When Al(CH3)3_ads + MoOCl4_ads → Al(CH3)3Cl_ads + MoOCl3_ads over Mo(110) is calculated with RPBE//rev-vdW-DF2 (remark: this method puts whole depositions too far uphill; a pose with a barely broken bond is lower), the reaction energy (each species adsorbed separately) is -0.19 eV. We ran PBE0-D3(BJ) on gaseous AlBr2 and found that its dipole moment is 1.31 D, its HOMO energy is -6.55 eV, its calculated HOMO-LUMO gap is 3.16 eV, its zero-point energy is 5.4 kJ/mol, its standard entropy at 298 K is 312 J/(mol K) and its harmonic wavenumber of the strongest infrared band is 462 cm-1. When the Cl_C defect in diamond (carbon) (charge 0, spin 3/2, about C2v symmetry, nucleus: C with 4 C at 1.54 to 1.56 Å, 2.55 Å from the atom with the most spin, mean of 4 alike) is calculated with PBEsol on HSE06 geometries (remark: the ground state is unsure), the isotropic ¹³C hyperfine coupling a is 9.72 MHz, the axial ¹³C hyperfine coupling b (A∥ = a + 2b) is 0.45 MHz and the net spin on the atom (in its Voronoi cell) is 0.016 electrons. When C on Al's site next to Si on Al's site in α-Al2O3 (R-3c) (charge +2, C3 symmetry, local vibrational mode: the 2nd highest of 2, mostly of atoms other than the defect's C and Si) is calculated with RPBE at r2SCAN's lattice (remark: its lab check passed, but had no case like this), the harmonic wavenumber (80-site cell, one k-point) is 1023 cm-1. When the P_Si defect in 4H-silicon carbide (4H polytype, charge +1, on the Si site with 4 C at 1.88 to 1.89 Å, atom: C with 1 P at 1.82 Å and 3 Si at 1.92 to 1.93 Å, 1.8 Å from the defect) is calculated with r2SCAN ΔSCF (remark: such values missed their lab check), the core-level C 1s binding-energy shift (relative to the same site in the perfect crystal) is 1.14 eV, the core-level C 1s binding-energy shift (relative to the mean over C's sites in the perfect crystal) is 1.11 eV, the initial-state part of the C 1s shift (relative to the same site in the perfect crystal) is 1.21 eV and the final-state (screening) part of the C 1s shift (relative to the same site in the perfect crystal) is -0.07 eV. When the band of the O-H stretch of OH bonded to Si (2 modes per cell) at the reacting site before the step O-H* + SiMe2(NMe2)2 → O-SiMe(NMe2)2* + CH4 on (101) surface of α-cristobalite SiO2 with 4.9 Q³ silanols/nm² (in-plane cell area of 1.6 nm²) is calculated with rev-vdW-DF2, the mean length of the stretching bonds is 0.976 Å. We ran r²SCAN on polar orthorhombic (Pca21) Hf0.5Zr0.5O2 with Gd on 6.25% of the cation sites and compensating vacancies on 1.56% of the O sites ((111) film at +3% biaxial strain, one quasi-random Hf15Zr15Gd2O63 cell, single domain, axis 1 the long one and 3 along the polarization as counted from fluorite) (remark: not checked against measurements; the polar phase is strongly distorted) and found that its elastic constant C44 is 69 GPa, its elastic constant C55 is 5 GPa and its elastic constant C66 is 58 GPa. We ran r²SCAN on an O atom (neighbours Ga at 2.04 Å (which has 5 O), In at 2.12 Å (6 O), In at 2.13 Å (5 O), In at 2.49 Å (5 O); 2.61 Å from the defect) at an O vacancy (charge +1; the missing O was bonded to 3 In and 1 Zn; nearest metals In at 2.1 Å, In at 2.3 Å, In at 2.4 Å, Zn at 2.4 Å and Zn at 3.0 Å) in amorphous InGaZnO4 (remark: not checked against measurements; a learned potential made the glass; it may ionize in a larger cell; this form is never the stable one in HSE06) and found that its isotropic ¹⁷O hyperfine coupling is -89.0 MHz, its principal ¹⁷O hyperfine value (smallest in size) is -82.0 MHz, its principal ¹⁷O hyperfine value (middle in size) is -83.0 MHz and its principal ¹⁷O hyperfine value (largest in size) is -102 MHz. When wurtzite-structure AlN containing 12.5 at.% zinc and 12.5 at.% titanium relative to total cations (σ = 0, single SQS configuration, Al36Zn6Ti6N48) is calculated with PBEsol (remark: the same calculation in r2SCAN+rVV10 missed its lab check), the electromechanical coupling kt² is 9.6 %. We ran HSE06 on the Si_Hf defect in HfSiO4 (hafnium orthosilicate) (No. 141) (charge +2, spin 1, about C1 symmetry, nucleus: O with 1 Si at 1.57 Å and 1 Hf at 2.06 Å, 2.85 Å from the atom with the most spin) (remark: a lower, rearranged state exists) and found that its net p spin on the atom (in its PAW sphere) is 0.082 electrons. When the band of the bend of OH bonded to two Hf (the 3rd highest in wavenumber of 5 such; one mode per cell) at the reacting site before the step O-H* + O-HfCl3* → (O)2HfCl2* + HCl (earlier: HfCl4 binds at O-H and loses Cl as HCl) on hydroxylated monoclinic HfO2(-111), with 2.3 terminal OH and 2.3 bridging OH per nm² (1.3 nm² cell) is calculated with PBEsol (remark: not checked against measurements), the infrared intensity (per cell, field normal to the surface) is 67 km/mol. When one impact of a neutral 5 eV H atom on Cl-Si(100)(2×1) with one Si-Cl bond on each dimer atom (incident along the normal, on a line that passes 1.91 Å from Si 1.2 Å below the top and 0.14 Å from Si 2.5 Å below the top, slab at 0 K, depths below the host's highest atom, negative above it) is calculated with r2SCAN molecular dynamics (remark: one trajectory, not a mean), the distance from the projectile to its nearest atom (at 12.4 fs) is 2.12 Å, the distance from the projectile to its nearest atom (at 14.3 fs) is 1.50 Å, the distance from the projectile to its nearest atom (at 16.7 fs) is 1.01 Å, the distance from the projectile to its nearest atom (at 20.1 fs) is 1.80 Å, the distance from the projectile to its nearest atom (at 26.5 fs) is 2.06 Å and the distance from the projectile to its nearest atom (at 33.4 fs) is 1.85 Å. We ran PBEsol on O-doped zinc-blende AlN with 12.5% anion substitution and compensating cation vacancies on 4.17% of cation sites (no external stress, supercell composition Al46N42O6) (remark: not checked against measurements) and found that its lattice constant a is 4.370 Å. When gaseous AlH(CF3) (name: hydrido(trifluoromethyl)aluminium) is calculated with PBE0-D3(BJ)//ωB97X-D3(BJ) (remark: not checked against measurements), the vertical ionization energy is 8.63 eV, the adiabatic ionization energy (the cation is rearranged) is 6.39 eV, the vertical electron affinity is 1.29 eV, the adiabatic electron affinity is 1.73 eV and the anion vertical detachment energy is 2.11 eV. We ran HISS on regular O site near the interface between amorphous InGaZnO4 and amorphous SiO2 on top of it, model 2 (1.2 Å into the amorphous InGaZnO4 from interface 1, total charge +1, reaction: O-H → H on another O, sought towards the channel's middle) (remark: one path at one site in one model; not checked against measurements) and found that its forward barrier is 0.08 eV, its reverse barrier is 0.10 eV and its reaction energy (final less initial state) is -0.02 eV. We ran PBE0-D3(BJ) on r2SCAN+rVV10 geometries on the reaction Si-C + H2O → Si-OH + H-C of one molecule with one Si-C bond in amorphous SiBCN with 8% H (modelled as Si28B24N54C8H10) (at one 1.82 Å bond picked for a low transition state, with the attacked Si bonded to 3 N and 1 C, and the leaving C to 1 B and 2 Si at angles of 106° and 133° to the bond) (remark: the glass is a bond-switching model; this glass's gap and easiest reactions may be those of defects) and found that its calculated gap of the cell at Γ (before the molecule comes) is 3.94 eV and its calculated gap of the cell at Γ (with the molecule beside it, before it reacts) is 4.08 eV. We ran ωB97X-D3(BJ) on gaseous BFI2 (name: fluorodiiodoborane) and found that its zero-point energy is 0.203 eV. When the aqueous cleavage of the Si-O bond of SiF3-OB(OH)3⁻ (a cluster model of borosilicate glass) by F⁻ (3 extra explicit H2O, [etchant] = 1 M, associative pathway) is calculated with ωB97M-V/SMD//B3LYP-D4 (remark: this method missed its lab check; continuum solvation is poor at so high a charge), the electronic energy of the reactant complex relative to the separated reactants is -41.7 kJ/mol, the electronic energy of the first transition state relative to the separated reactants (Si-F forms) is -36.5 kJ/mol, the electronic energy of the first intermediate relative to the separated reactants (adduct) is -84.1 kJ/mol, the electronic energy of the second transition state relative to the separated reactants (Si-O forms) is -56.3 kJ/mol, the electronic energy of the second intermediate relative to the separated reactants (adduct) is -74.8 kJ/mol and the electronic energy of the third transition state relative to the separated reactants (2 H transfers) is -34.1 kJ/mol. We ran ωB97M-V//r2SCAN+rVV10 on AlCl3 adsorbed on Si0.5Ge0.5(100)-(2×1), with one Cl on each dimer atom (coverage 0.82 per nm², intact) (remark: not checked against measurements; one random arrangement of the alloy) and found that its adsorption energy (against half a free Al2Cl6 molecule) is 0.02 eV. We ran ωB97M-V//ωB97X-D3(BJ) on the gas-phase dissociative electron attachment e⁻ + Sn(tBu)(NMe2)3 → Sn(tBu)(NMe2)2⁻ + NMe2 (remark: not checked against measurements) and found that its thermochemical threshold energy at 0 K is 0.44 eV. We ran harmonic transition-state theory on rev-vdW-DF2 on the elementary step CNH* + * → CN* + H* on Rh(111) (remark: this method missed its lab check on barriers) and found that its log10 of the forward rate constant in s⁻¹ (200 °C) is 3.4, its log10 of the forward rate constant in s⁻¹ (300 °C) is 5.1, its log10 of the forward rate constant in s⁻¹ (400 °C) is 6.3 and its log10 of the backward rate constant in s⁻¹ (300 °C, per site at unit coverages) is 6.6. We ran r2SCAN+rVV10 on a 3-layer stack of WSe2 in AbA CaC AcA stacking (sites lettered from the bottom, anions in capitals) (remark: not checked against measurements) and found that its mean electrostatic potential at layer 2's atoms minus layer 1's (from the bottom) is 53.6 mV, its electron transfer upward from layer 1 to layer 2 is -1.49 ×10¹² cm⁻², its mean electrostatic potential at layer 3's atoms minus layer 2's (from the bottom) is -6.6 mV and its electron transfer upward from layer 2 to layer 3 is 0.11 ×10¹² cm⁻². When Ge:Tl (Fd-3m, [Tl] = 6.8×10²⁰ cm⁻³, 1.56% of Ge sites) (periodic dopants in the neutral charge state, undoped r2SCAN lattice vectors, spin-orbit effects omitted, bottom of the conduction band taken at L) is calculated with TASK on r2SCAN geometries (remark: not checked against measurements), the shift on doping of the lowest level into which the valence band edge splits is -0.952 eV, the spectral weight of the lowest level into which the valence band edge splits is 8 %, the shift on doping of the second-lowest level into which the valence band edge splits is 0.177 eV and the spectral weight of the second-lowest level into which the valence band edge splits is 91 %. We ran HSE06 on the Ti_Be defect in α-beryllia and found that its distance from the Ti atom to its nearest neighbour, O (charge +2) is 1.79 Å, its displacement of the Ti atom from the lattice site (charge +2) is 0.13 Å, its distance from the Ti atom to its nearest neighbour, O (charge +1) is 1.83 Å, its displacement of the Ti atom from the lattice site (charge +1) is 0.22 Å, its distance from the Ti atom to its nearest neighbour, O (charge 0) is 1.95 Å and its displacement of the Ti atom from the lattice site (charge 0) is 0.20 Å. We ran CCSD(T)//ωB97X-D3(BJ) on the electron-induced heterolytic dissociation AlH2(NH3) → AlH2⁻ + NH3⁺ in the gas phase (remark: not checked against measurements) and found that its thermochemical threshold energy at 0 K is 10.01 eV. When a Ru vacancy in a stack of amorphous Al2O3 between Ru(0001) electrodes (in the interfacial atomic layer of the electrode at interface 1, 1 O and 9 Ru nearest neighbours, areal density 10.5×10¹³ cm⁻²) is calculated with PBEsol (remark: one site in one model; includes a wider rearrangement of the stack; only its sign was checked against measurements), the shift of the electron barrier (positive if the effective work function rises) is -0.06 eV. We ran r2SCAN on r2SCAN+rVV10 geometries on an O atom (bonded to H and C, and to Co of the surface) of intact adsorbed MeOH on adsorbate-free Co(0001) (coverage 1.19 × 10¹⁴ cm⁻²) and found that its Bader charge of O (ground state) is -1.19 e, its Bader charge of O (with the core hole, counting its charge) is -0.84 e and its adsorbate's gain of Bader electrons with the core hole (which overstates the charge transfer) is 0.44. We ran harmonic transition-state theory on r2SCAN+rVV10//rev-vdW-DF2 on decomposition of adsorbed RuH(PF2)2(PF3)2 to adsorbed RuH(PF2)2(PF3) and adsorbed PF3 on the Ru(0001) surface (remark: the same calculation in rev-vdW-DF2 missed its lab check on barriers; a bond is so stretched that an adsorbate may be little more than its pieces; the barrier may be far too high, as the path may not begin at the reactant's lowest pose; the path may not begin at the reactant's pose) and found that its log10 of the forward rate constant in s⁻¹ (200 °C) is 7.0, its log10 of the forward rate constant in s⁻¹ (300 °C) is 7.9 and its log10 of the forward rate constant in s⁻¹ (400 °C) is 8.6. We ran PBEsol on the Σ5 (310)[001] symmetric tilt grain boundary in rock-salt TiN (remark: not checked against measurements) and found that its work of separation is 2.01 J/m². When vanadium incorporated on the Ti sublattice in anatase titania (No. 141) (most stable configuration of each charge state) is calculated with r²SCAN (remark: not checked against measurements), the transition level above valence band (+1/0) is 1.84 eV, the pressure coefficient of the transition level's height above the valence band (+1/0) is 4 meV/GPa and the pressure coefficient of the transition level's depth below the conduction band (+1/0) is -8 meV/GPa. We ran HSE06 on r2SCAN geometries on an O atom (bonded to 2 In and 1 Zn; to 2 In and 2 Zn without the defect; 3.53 Å from the defect) at an O vacancy (charge +2; the missing O was bonded to 1 Ga and 2 Zn; nearest metals Zn at 2.4 Å, Zn at 2.5 Å, Ga at 2.7 Å, In at 2.9 Å and Ga at 3.4 Å) in amorphous In-Ga-Zn-O (In:Ga:Zn = 5:1:3) (remark: such values missed their lab check; a learned potential made the glass) and found that its quadrupole coupling C_Q of ¹⁷O is 4.16 MHz. We ran ωB97M-V/SMD//B3LYP-D4 on the second transition state in the aqueous cleavage of the Si-O bond of SiF2-O in the ring SiF2O(SiH2O) (a cluster model of strained SiO2) by HF (3 further explicit waters, etchant at 1 mol/L, associative path; at this point: Si-F forms and 2 H transfers) and found that its Si-O Wiberg bond order (bond to the leaving group) is 0.59, its intrinsic atomic orbital charge on the central Si is 1.93 e, its intrinsic atomic orbital charge on the leaving O is -1.07 e and its Si-F Wiberg bond order (forming bond) is 0.22.